Ca$_{2}$Al$_{2}$O$_{5}$ (dicalcium aluminate) in Fmmm, No. 69, F-for-O substitution (F$_\text{O}$), 8f (0.25, 0.25, 0.25), growth conditions giving the lowest defect formation energy by r2SCAN with HSE06 band edges (remark: further charges may be stable) => formation energy (E$_{F}$ = E$_{g}$/2) -0.15 eV
BaMg$_{5}$As$_{4}$ in P$\bar{3}$m1, No. 164, As vacancy defect (Vac$_\text{As}$), 2d site at (1/3, 2/3, 0.39), at the chemical potential limit minimizing the defect formation energy by r2SCAN with HSE06 band edges (remark: further charges may be stable) => formation energy (E$_{F}$ = E$_{g}$/2) 1.00 eV
cotunnite-type calcium hydride in Pnma, No. 62, Li at an interstitial site (Li$_\text{i}$), defect formation energy minimized over growth conditions by r2SCAN with HSE06 band edges => formation energy (E$_{F}$ = E$_{g}$/2) 0.47 eV
Mg$_{3}$HgS$_{4}$ in Pmn2$_{1}$, No. 31, native S interstitial (S$_\text{i}$), defect formation energy minimized over growth conditions by r2SCAN with HSE06 band edges (remark: further charges may be stable) => formation energy (E$_{F}$ = E$_{g}$/2) 1.29 eV
Mg$_{2}$CdZnSe$_{4}$ in I$\bar{4}$2m, No. 121, Al-for-Mg substitution (Al$_\text{Mg}$), defect formation energy minimized over growth conditions by r2SCAN+rVV10 with HSE06 band edges => formation energy (E$_{F}$ = E$_{g}$/2) -0.43 eV
Y$_{3}$AlO$_{6}$ in Cmc2$_{1}$, No. 36, native O interstitial (O$_\text{i}$), defect formation energy minimized over growth conditions by r2SCAN with HSE06 band edges => formation energy (E$_{F}$ = E$_{g}$/2) 1.45 eV
CaMg3(CO3)4 in R32, interstitial Mg, in the growth that favours it most by r2SCAN with HSE06 band edges (remark: further charges may be stable) => formation energy (E$_{F}$ = E$_{g}$/2) 4.54 eV
BaGe$_{2}$P$_{2}$ in P4$_{2}$mc, No. 105, N-for-P substitution (N$_\text{P}$), defect formation energy minimized over growth conditions by r2SCAN with HSE06 band edges => formation energy (E$_{F}$ = E$_{g}$/2) 1.52 eV
Ba$_{3}$SnTeS$_{4}$ in Cmcm, No. 63, Nd-for-Ba substitution (Nd$_\text{Ba}$), 4c position, (x, y, z) = (0, 0.05, 0.25), growth chemical potentials minimizing the defect's E$_{form}$ by r2SCAN+rVV10 with HSE06 band edges => formation energy (E$_{F}$ = E$_{g}$/2) 1.12 eV
YSbSe3 in P21/m, interstitial H, in the growth that favours it most by r2SCAN+rVV10 with HSE06 band edges => formation energy (E$_{F}$ = E$_{g}$/2) 1.55 eV
α-bismuth trioxide, Mg-for-Bi substitution (Mg$_\text{Bi}$), Wyckoff position 4e (0.02, 0.18, 0.36), at the chemical potential limit most favorable to the defect by r2SCAN with HSE06 band edges (remark: further charges may be stable) => formation energy (E$_{F}$ = E$_{g}$/2) 0.85 eV
InGa7O12 in P-1, Mg on Ga's site, site 2i at 0.28 0.04 0.04, in the growth that favours it most by r2SCAN with HSE06 band edges (remark: further charges may be stable) => formation energy (E$_{F}$ = E$_{g}$/2) 1.11 eV